Calculated properties

When Sn3AsTe2 [I4/mmm] is calculated with r2SCAN+rVV10, the ρλ figure of merit along the worst transport axis is 39.6 ×10⁻¹⁶ Ω m².
We ran r2SCAN on Ba2Ag4Zn3In [P-4m2] and found that its ρλ figure of merit along the worst transport axis is 30.7 ×10⁻¹⁶ Ω m².
When Sr3Cu4Zn4 [C2/m] is calculated with r2SCAN, the ρλ figure of merit along the worst transport axis is 17.6 ×10⁻¹⁶ Ω m².
We ran r2SCAN+U on NiPtO4 [Cmmm] and found that its ρλ figure of merit along the worst transport axis is 940 ×10⁻¹⁶ Ω m².
We ran r2SCAN on YSc2AgO [P4/mmm] and found that its ρλ figure of merit along the worst transport axis is 23.4 ×10⁻¹⁶ Ω m².
We ran r2SCAN on SmCu2Sn2 [P4/nmm] and found that its ρλ figure of merit along the worst transport axis is 23.8 ×10⁻¹⁶ Ω m².
We ran r2SCAN+rVV10 on Pt3Bi5Te [P2/m] and found that its ρλ figure of merit along the worst transport axis is 29.3 ×10⁻¹⁶ Ω m².
When Ti2Ni12P7 [P-6] is calculated with r2SCAN, the ρλ figure of merit along the worst transport axis is 60.1 ×10⁻¹⁶ Ω m².
When Ti2Ta [P6/mmm] is calculated with r2SCAN, the ρλ figure of merit along the worst transport axis is 16.8 ×10⁻¹⁶ Ω m².
When YPd2Cu2Ag [Imm2] is calculated with r2SCAN, the ρλ figure of merit along the worst transport axis is 23.3 ×10⁻¹⁶ Ω m².
We ran r2SCAN on Y4ScPd5 [P4/mmm] and found that its ρλ figure of merit along the worst transport axis is 12.2 ×10⁻¹⁶ Ω m².
We ran r2SCAN on Mg2Pt4Ga3 [Cmce] and found that its ρλ figure of merit along the worst transport axis is 23.5 ×10⁻¹⁶ Ω m².
We ran r2SCAN on La2MgGa [Cmcm] and found that its ρλ figure of merit along the worst transport axis is 44.3 ×10⁻¹⁶ Ω m².
We ran r2SCAN on HfZnGa [P-6m2] and found that its ρλ figure of merit along the worst transport axis is 23.4 ×10⁻¹⁶ Ω m².
When YSc2P3 [Immm] is calculated with r2SCAN, the ρλ figure of merit along the worst transport axis is 62.6 ×10⁻¹⁶ Ω m².
We ran r2SCAN on MgZr2 [I4/mmm] and found that its ρλ figure of merit along the worst transport axis is 28.2 ×10⁻¹⁶ Ω m².